First-principles data

Calculations on Mg$_2$Hg$_5$STe$_6$ in Cm with HSE06 yield a theoretical band-gap energy of 0.67 eV.
With HSEsol, we obtain for RbTlSc$_2$Se$_4$ in P$\bar{6}$m2 a theoretical band-gap energy of 1.73 eV.
Calculations on MnCr$_2$SnSe$_6$ in R3 (lattice fixed to that of MnCr$_2$GeSe$_6$) with r²SCAN (remark: doubtful: the gap is so narrow that the bands may be crossed or inverted) yield a theoretical band-gap energy of 0.11 eV.
With GW (G0W0 from PBE), we obtain for W$_2$AuAl in I4/mmm a theoretical band-gap energy of 0.00 eV.
With optPBE-vdW, we obtain for LaAuO2 in P2/c a theoretical band-gap energy of 1.36 eV.
With r²SCAN, we obtain for Cd$_2$HgZn$_2$Te$_5$ in I$\bar{4}$m2 (lattice fixed to that of Mg$_2$HgZn$_2$Te$_5$) a theoretical band-gap energy of 0.99 eV.
With B3LYP, we obtain for corundum-type Mg$_4$Ta$_2$O$_9$ ((0001)-plane biaxial strain: -1.5%) a theoretical band-gap energy of 6.42 eV.
Calculations on Hf$_3$MoSe$_6$ in R$\bar{3}$ with r²SCAN yield a theoretical band-gap energy of 0.00 eV.
With r²SCAN, we obtain for Li$_3$Ag$_2$Cu in Amm2 ((001)-plane biaxial strain: -1%) a theoretical band-gap energy of 0.00 eV.
With PBEsol, we obtain for LaVS$_4$ in I4$_1$/a a theoretical band-gap energy of 0.69 eV.
Calculations on BAsH$_5$Br in Cmc2$_1$ with rev-vdW-DF2 yield a theoretical band-gap energy of 4.50 eV.
Calculations on Li2SiO3 in Cmc21 with LDA yield a theoretical band-gap energy of 5.22 eV.
With HISS, we obtain for SrMg$_2$Hg$_2$ in I4/mmm ((100)-plane biaxial strain: +2.4%) a theoretical band-gap energy of 0.00 eV.
With mBEEF, we obtain for D024 TiPt3 in P63/mmc (+0.5% biaxial strain in the (10-10) plane) a theoretical band-gap energy of 0.00 eV.
With r²SCAN, we obtain for Sn$_2$Ge$_2$SeTe$_3$ in Cm a theoretical band-gap energy of 0.56 eV.
With HSE06, we obtain for URh2Ge2 in I4/mmm, #139 (under uniaxial strain of +2.4% in the [100] direction) a theoretical band-gap energy of 0.00 eV. When unstrained URh2Ge2 (phase not stated) is measured, the band gap is 0 eV (a metal, no gap).
With LDA, we obtain for In$_5$BiTe$_9$ in Cm (remark: doubtful: the gap is so narrow that the bands may be crossed or inverted) a theoretical band-gap energy of 0.06 eV.
Calculations on YScAlN3 in Imm2 with PBEsol yield a theoretical band-gap energy of 0.48 eV.
With mBEEF, we obtain for C14 TaCo$_2$ ((0001)-plane biaxial strain: -1%) a theoretical band-gap energy of 0.00 eV.
With LDA, we obtain for MgGeIn$_2$O$_5$ in P3m1 a theoretical band-gap energy of 0.94 eV.
With TPSS, we obtain for La$_2$SnI$_2$ in R$\bar{3}$m a theoretical band-gap energy of 0.22 eV.
Calculations on KBrF$_6$ in R$\bar{3}$m with B1WC yield a theoretical band-gap energy of 4.97 eV.
Calculations on LaCoAs in I4$_1$md with r²SCAN (remark: doubtful: a missing or small moment may come from starting with too little spin, or none) yield a theoretical band-gap energy of 0.00 eV.
With HLE16, we obtain for CS$_2$ in P4$_2$/mnm a theoretical band-gap energy of 3.39 eV.
With HISS, we obtain for Mn2V3AlS8 in R-3m (on the lattice of Mn2Cr3AlS8) a theoretical band-gap energy of 2.15 eV.
Calculations on PbRhF$_6$ in R$\bar{3}$m (lattice fixed to that of BaRhF$_6$) with PBEsol yield a theoretical band-gap energy of 0.00 eV.
With rev-vdW-DF2, we obtain for GeC in P6$_3$/mmc (-3.6% [0001] uniaxial strain, lateral dimensions fixed) (remark: doubtful: the gap is so narrow that the bands may be crossed or inverted) a theoretical band-gap energy of 0.04 eV.
With HSE12s, we obtain for TiNiAl6 in C2 a theoretical band-gap energy of 0.00 eV.
Calculations on GeSiO3 in Pm-3m (on the lattice of GeTiO3) with HSE06 yield a theoretical band-gap energy of 2.48 eV.
Calculations on Cd$_2$Pb$_3$SnS$_6$ in P3m1 with HSE06 yield a theoretical band-gap energy of 0.76 eV.
With MGGAC, we obtain for Ti$_2$TaCo in Ama2 a theoretical band-gap energy of 0.00 eV.
With PBEsol, we obtain for Fe$_2$Si$_8$As$_3$P$_5$ in P1 (42% unlike-species pairs, P1 ordering) a theoretical band-gap energy of 0.88 eV.